Computed values

Within r2SCAN on r2SCAN+rVV10 geometries, an O atom (bonded to 2 H, and to 2 Hf of the surface; donating an H bond to O) of intact adsorbed H2O on bare, unpassivated (001) surface of the monoclinic polymorph of HfO2 (areal coverage of 0.95 per square nanometer) (remark: the surface is metastable, as it has a lower form; at best metastable, as a reacted form is lower) is found to have a Bader charge of O (ground state) of -1.38 e, a Bader charge of O (with the core hole, counting its charge) of -0.89 e and an adsorbate's gain of Bader electrons with the core hole (which overstates the charge transfer) of 0.26.
An O atom (bonded to C, and to W of the surface) of intact adsorbed RuCpEt(CO)2 on bare W(110) (coverage 0.88 per nm²) was studied in r2SCAN on r2SCAN+rVV10 geometries, where its Bader charge of O (ground state) equals -1.18 e, its Bader charge of O (with the core hole, counting its charge) equals -0.78 e and its adsorbate's gain of Bader electrons with the core hole (which overstates the charge transfer) equals 0.85.
Within r2SCAN, V_O-H_i in zircon-type ZrSiO4 (q = -1) (remark: the vacancy's electrons may be shared out unevenly) is found to have a Bader charge of O (one atom 3.9 Å from the defect's centre) of -1.49 e and a Bader charge of O (one atom 4.1 Å from the defect's centre) of -1.50 e.
An O atom (in C3CoNO4; bonded to N) of reacted Co(CO)3(NO) (split into C2CoNO3 (on Ir) and CO (on Ir and O)) on Ir(111)-(2×2) with 0.25 ML of O in fcc sites (areal coverage of 0.98 per square nanometer) was studied in r2SCAN on r2SCAN+rVV10 geometries (remark: other products may be lower), where its Bader charge of O (ground state) equals -0.44 e, its Bader charge of O (with the core hole, counting its charge) equals -0.45 e and its adsorbate's gain of Bader electrons with the core hole (which overstates the charge transfer) equals 0.94.
Within r2SCAN on r2SCAN+rVV10 geometries, a surface O atom (bonded to Si, and to O of the adsorbate; 2.0 Å below the adsorbate-free surface's top heavy atom) beside adsorbed atomic O on a-SiO2 (4.1 F/nm²) (areal coverage of 0.69 per square nanometer) (remark: one small patch, and a learned potential made the glass; the surface is metastable, as it has a lower form; a bond of the surface opens) is found to have a Bader charge of O (ground state) of -0.82 e.
Within r2SCAN, La_Zr-H_i in HfZrO4 in No. 7 (ferroelectric orthorhombic phase with alternating (001) planes of Hf and Zr, q = 0) is found to have a Bader charge of O (one atom 1.2 Å from the defect's centre) of -1.34 e, a Bader charge of O (one atom 2.1 Å from the defect's centre) of -1.35 e, a Bader charge of O (one atom 2.3 Å from the defect's centre) of -1.33 e, a Bader charge of O (one atom 2.5 Å from the defect's centre) of -1.30 e, a Bader charge of Hf (one atom 2.7 Å from the defect's centre) of 2.64 e and a Bader charge of O (one atom 2.8 Å from the defect's centre) of -1.31 e.
A surface O atom (bonded to 3 Mg, and to Ti of the adsorbate; 0.1 Å above the adsorbate-free surface's top heavy atom) beside the adsorbed product of the step O-H* + TiCl4 → O-TiCl3* + HCl on MgO with a hydroxylated (111) face carrying bridging OH at an areal density of 13.1 nm⁻² (areal coverage of 1.09 per square nanometer) was studied in r2SCAN on r2SCAN+rVV10 geometries (remark: the product may have lower forms), where its Bader charge of O (ground state) equals -1.25 e and its Bader charge of O (with the core hole, counting its charge) equals -0.79 e.
Y_Sn-V_Sn in alpha-SnO in No. 129 (charge -1, atom: O with 2 Sn at 2.12 to 2.25 Å, 1 Y at 2.18 Å and 1 O at 2.62 Å, part of the defect) was studied in r2SCAN, where its Bader charge of O (ground state) equals -1.35 e and its change in the Bader charge of O (from the perfect crystal) equals -0.03 e.